DFT results

When TiZnAl intermetallic (space group P-6m2) is calculated with HSEsol, the single-crystal elastic constant C13 is 59.91 GPa, the single-crystal elastic constant C33 is 237.0 GPa, the single-crystal elastic constant C44 is 105.0 GPa, the ν_VRH is 0.197, the polycrystalline longitudinal elastic wave velocity vl is 6.980 km/s and the transverse acoustic velocity vT in polycrystalline form is 4.288 km/s.
When Ti3Pt3Ge2Si (space group I-4m2) is calculated with DFT-PBEsol, the single-crystal elastic constant C13 is 141.8 GPa, the single-crystal elastic constant C33 is 230.4 GPa, the single-crystal elastic constant C44 is 88.93 GPa, the ν_VRH is 0.326, the polycrystalline longitudinal elastic wave velocity vl is 5.172 km/s and the transverse acoustic velocity vT in polycrystalline form is 2.626 km/s.
When MgPbP2 (space group I-42d) is calculated with DFT-PBEsol, the single-crystal elastic constant C13 is 44.45 GPa, the single-crystal elastic constant C33 is 73.03 GPa, the single-crystal elastic constant C44 is 31.42 GPa, the ν_VRH is 0.319, the polycrystalline longitudinal elastic wave velocity vl is 4.215 km/s and the transverse acoustic velocity vT in polycrystalline form is 2.174 km/s.
When Mg2HgSSe2 (space group P3m1) is calculated with DFT-PBEsol, the single-crystal elastic constant C13 is 35.51 GPa, the single-crystal elastic constant C33 is 79.37 GPa, the single-crystal elastic constant C44 is 12.71 GPa, the ν_VRH is 0.366, the polycrystalline longitudinal elastic wave velocity vl is 3.880 km/s and the transverse acoustic velocity vT in polycrystalline form is 1.786 km/s.
When HfNb2Al intermetallic (space group P4/mmm) is calculated with DFT-PBEsol, the single-crystal elastic constant C13 is 92.62 GPa, the single-crystal elastic constant C33 is 234.4 GPa, the single-crystal elastic constant C44 is 76.89 GPa, the free-carrier plasma energy averaged over all directions is 4.211 eV, the unscreened plasma energy in the basal plane is 4.174 eV and the c-axis Drude plasma frequency is 4.285 eV.
When rubidium indium sulfide (RbInS2) (space group R-3m) is calculated with DFT-PBEsol, the single-crystal elastic constant C13 is 28.06 GPa, the single-crystal elastic constant C33 is 84.13 GPa, the single-crystal elastic constant C44 is 24.76 GPa, the ν_VRH is 0.286, the polycrystalline longitudinal elastic wave velocity vl is 4.238 km/s and the transverse acoustic velocity vT in polycrystalline form is 2.321 km/s.
We ran DFT-PBEsol on ZrPd2O6 (space group P-31m) and found that its single-crystal elastic constant C13 is 174.9 GPa, its single-crystal elastic constant C33 is 228.1 GPa, its single-crystal elastic constant C44 is 127.8 GPa, its ν_VRH is 0.319, its polycrystalline longitudinal elastic wave velocity vl is 7.082 km/s and its transverse acoustic velocity vT in polycrystalline form is 3.653 km/s.
When CsIF (space group I4/mmm) is calculated with DFT-PBEsol, the single-crystal elastic constant C13 is 14.29 GPa, the single-crystal elastic constant C33 is 61.33 GPa, the single-crystal elastic constant C44 is 3.75 GPa, the ν_VRH is 0.336, the polycrystalline longitudinal elastic wave velocity vl is 2.446 km/s and the transverse acoustic velocity vT in polycrystalline form is 1.215 km/s.
We ran DFT-PBEsol on chalcopyrite BeGeN2 and found that its single-crystal elastic constant C13 is 139.5 GPa, its single-crystal elastic constant C33 is 343.1 GPa, its single-crystal elastic constant C44 is 196.0 GPa, its ν_VRH is 0.210, its polycrystalline longitudinal elastic wave velocity vl is 8.939 km/s and its transverse acoustic velocity vT in polycrystalline form is 5.416 km/s.
When Cd4SSeTe2 (space group P-42m) is calculated with DFT (LDA), the single-crystal elastic constant C13 is 45.13 GPa, the single-crystal elastic constant C33 is 63.77 GPa, the single-crystal elastic constant C44 is 20.78 GPa, the ν_VRH is 0.363, the polycrystalline longitudinal elastic wave velocity vl is 3.564 km/s and the transverse acoustic velocity vT in polycrystalline form is 1.654 km/s.
When FeCo2PtN (space group P4/mmm) is calculated with DFT-PBEsol, the single-crystal elastic constant C13 is 156.8 GPa, the single-crystal elastic constant C33 is 430.2 GPa, the single-crystal elastic constant C44 is 105.4 GPa, the largest local spin magnetic moment μ_spin is 2.471 μ_B, the ν_VRH is 0.296 and the polycrystalline longitudinal elastic wave velocity vl is 5.953 km/s.
When ZrRh2Ni intermetallic (space group P4/mmm) is calculated with DFT-PBEsol, the single-crystal elastic constant C13 is 175.1 GPa, the single-crystal elastic constant C33 is 324.2 GPa, the single-crystal elastic constant C44 is 131.4 GPa, the ν_VRH is 0.290, the polycrystalline longitudinal elastic wave velocity vl is 5.929 km/s and the transverse acoustic velocity vT in polycrystalline form is 3.225 km/s.
When Cd6S3Se2Te (space group P31m) is calculated with DFT-PBEsol, the single-crystal elastic constant C13 is 38.68 GPa, the single-crystal elastic constant C33 is 86.22 GPa, the single-crystal elastic constant C44 is 13.14 GPa, the ν_VRH is 0.367, the polycrystalline longitudinal elastic wave velocity vl is 3.719 km/s and the transverse acoustic velocity vT in polycrystalline form is 1.704 km/s.
When B7NAs6 (space group R3) is calculated with DFT-PBEsol, the single-crystal elastic constant C13 is 46.99 GPa, the single-crystal elastic constant C33 is 386.3 GPa, the single-crystal elastic constant C44 is 129.8 GPa, the ν_VRH is 0.153, the polycrystalline longitudinal elastic wave velocity vl is 8.120 km/s and the transverse acoustic velocity vT in polycrystalline form is 5.197 km/s.
When ordered Sn1.5Si1.5N4 (space group R-3m) is calculated with HISS+SOC, the single-crystal elastic constant C13 is 115.5 GPa, the single-crystal elastic constant C33 is 624.6 GPa, the single-crystal elastic constant C44 is 151.1 GPa, the ν_VRH is 0.246, the theoretical Vickers hardness (Hv, empirical model) is 25.08 GPa and the polycrystalline longitudinal elastic wave velocity vl is 8.799 km/s.
We ran DFT-PBEsol on Ti2GeO6 (space group P-31m) and found that its single-crystal elastic constant C13 is 153.8 GPa, its single-crystal elastic constant C33 is 338.4 GPa, its single-crystal elastic constant C44 is 148.3 GPa, its ν_VRH is 0.261, its polycrystalline longitudinal elastic wave velocity vl is 9.079 km/s and its transverse acoustic velocity vT in polycrystalline form is 5.160 km/s.